We ran DFT-PBEsol on a (10-10)-oriented Ti₂NbCN₂ surface in P-3m1 (film thickness 5.3 Å) and found that its electronic density of states near the Fermi level (within about 0.2 eV) is 0.793 states/eV per atom.

When a (110)-oriented Ti₂CN surface in P4/mmm (film thickness 8.5 Å) is calculated with DFT (LDA), the electronic density of states near the Fermi level (within about 0.2 eV) is 0.248 states/eV per atom.

We ran DFT-r2SCAN on a (010)-oriented FeB-type TiSi surface (film thickness 5.5 Å) and found that its electronic density of states near the Fermi level (within about 0.2 eV) is 0.489 states/eV per atom.

When the (0001) surface of hcp Co in P63/mmc (7.9 Å film) is calculated with DFT (LDA), the electronic density of states near the Fermi level (within about 0.2 eV) is 0.944 states/eV per atom, the near-E_F spin polarization is -63.47 % and the largest local magnetic moment (spin contribution) is 1.636 μ_B.